Simulation summary

tetragonal NbTiO4 (space group P4/mmm) by LAK (remark: doubtful: it includes the strain energy of another functional's geometry) -> energy of formation -2.8 eV per atom
tetragonal TaRhCu2 (space group P4/mmm) by SevenNet-0 (machine-learned potential) -> energy of formation -0.1 eV per atom
tetragonal CuIn4 (space group I4/mmm) by PET-OMat-S (machine-learned potential) (remark: doubtful: it relaxed to a cell whose proportions differ from the given one's by over 8%) -> energy of formation 0.1 eV per atom
orthorhombic Fe4STe3 (space group Amm2) by PBE+D3(BJ) -> energy of formation -0.1 eV per atom